DFT results

cubic BN (F-43m) with Ge on 1.56% of the N sites (1.3×10²¹ cm⁻³), periodic array of neutral dopants, at the undoped r2SCAN lattice, site symmetry 3m, no spin-orbit coupling / TASK on r²SCAN geometries (remark: not checked against measurements; another form is close in energy, and other methods may prefer it) / theoretical average energy of the next-to-lowest minority-spin dopant-induced band in the gap, from the valence band edge: 2.97 eV / theoretical lower band edge of the second-lowest minority-channel impurity band in the gap above E_V: 2.70 eV / theoretical E_top − E_VBM of the second-lowest minority-spin impurity band in the gap: 3.21 eV / occupancy of the second-lowest minority-spin band of impurity states in the forbidden gap: 0.0 % / Ge site projection of the second-lowest impurity band in the minority-spin gap: 37 % / weight of the second-lowest minority-spin in-gap impurity band on the atoms neighboring Ge: 27 %
N-site-doped GaN (P63mc, [Sn]/([Sn]+[N]) = 6.25%, N_Sn = 2.7×10²¹ cm⁻³), periodic array of neutral dopants, at the undoped r2SCAN lattice, no spin-orbit coupling / HSE06 on r²SCAN geometries (remark: not checked against measurements) / theoretical average energy of the next-to-lowest minority-spin dopant-induced band in the gap, from the valence band edge: 2.03 eV / theoretical lower band edge of the second-lowest minority-channel impurity band in the gap above E_V: 1.69 eV / theoretical E_top − E_VBM of the second-lowest minority-spin impurity band in the gap: 3.92 eV / occupancy of the second-lowest minority-spin band of impurity states in the forbidden gap: 89 % / Sn site projection of the second-lowest impurity band in the minority-spin gap: 33 % / weight of the second-lowest minority-spin in-gap impurity band on the atoms neighboring Sn: 26 %